rev-vdW-DF2 run on famatinite Ga3AlAs4, under biaxial strain of +1.5% in the (100) plane finished: lowest optical phonon frequency at Γ (imaginary shown as negative) = 56.78 cm^-1
r2SCAN run on Ni6GeSi (space group P4/mmm), -1% uniaxial deformation along [001] (remark: doubtful) finished: DOS within ~0.2 eV of EF = 0.492 states/eV per atom
PBEsol run on FeCo2Pt intermetallic (space group C2/m), with the lattice vectors of FeCo2Ni finished: DOS within ~0.2 eV of EF = 1.161 states/eV per atom, avg. Fermi velocity vF = 2.765 10⁵ m/s, near-EF spin polarization = -59.35 %, maximum atom-resolved spin moment = 2.491 μB
PBE run on InGaN2 (indium gallium nitride) (space group Pmn21) finished: maximum first-shell Ga–neighbour separation r_max = 2.026 Å